tetragonal KInTe2 (I4/mcm, tetragonal) by r²SCAN+rVV10 -> density 5.01 g/cm3, energy relative to competing phases -95 meV per atom, cohesive energy of the solid 3.03 eV/atom
orthorhombic ThMoB4 (Cmmm, orthorhombic) by DFT-r2SCAN -> site magnetic moment (max.) 0.21 Bohr magnetons, magnetisation μ_0M 0.06 T, Fermi-level spin polarization magnitude 16 %, FM stabilisation energy against the most favourable competing order 0.0 meV per magnetic atom
tetragonal CsRa2Br5 (I4/mcm, tetragonal) by r²SCAN+rVV10 -> density 5.34 g/cm3, energy relative to competing phases 33 meV per atom, cohesive energy of the solid 3.81 eV/atom
rock-salt bismuth monoselenide by r²SCAN+rVV10 -> density 8.45 g/cm3, energy relative to competing phases 215 meV per atom, cohesive energy of the solid 2.77 eV/atom, density of states at the Fermi level 0.74 per eV per atom; vs expt.: BiSe (nevskite, P-3m1): density = 8.31 g/cm³ (from X-ray cell)
Cs2MgI3Br (Immm) by r²SCAN+rVV10 -> formation energy per atom -1.65 eV/atom
orthorhombic CoBe2 (Cmcm, orthorhombic) by DFT-r2SCAN -> density 5.16 g/cm3, cohesive energy of the solid 4.33 eV/atom, density of states at the Fermi level 0.301 per eV per atom
tetragonal tricalcium silicate (P4/mmm, tetragonal), non-spin-polarized by DFT-r2SCAN -> formation energy per atom -3.17 eV/atom; vs expt.: Ca3SiO5 (phase not stated): formation enthalpy = -688 kcal/mol, or -3.31 eV/atom (298 K)
orthorhombic KY2CuS4 (Cmcm, orthorhombic) by DFT-HSE06 -> calculated minimum direct energy gap 2.08 eV
orthorhombic Li3OF (Cmcm, orthorhombic) by DFT-HSE06 -> calculated minimum direct energy gap 5.81 eV
CeCo2Zn (Fm-3m) by DFT-PBE -> magnetic moment per atom 0.00 Bohr magnetons per atom
tetragonal InAlTeO6 (P42nm, tetragonal) by DFT-r2SCAN -> modulus of rigidity (G) 105 GPa, Young's modulus E 269 GPa
NaLiCo2O4 (P63/mmc) by r²SCAN+rVV10 -> modulus of rigidity (G) 101 GPa, Young's modulus E 253 GPa